We ran r²SCAN+rVV10 on a surface F atom (bonded to Al, and to W of the adsorbate; level with the adsorbate-free surface's top heavy atom) beside intact adsorbed WF6 on AlN(0001) with 75% F coverage relative to the top-layer Al sites (adsorbed at a surface density of 1.00 × 10¹⁴ per cm²) (remark: the slab has an unscreened polarization field; a bond of the surface opens) and found that its F–Al bond length is 1.81 Å and its surface–adsorbate F–W bond length is 2.07 Å.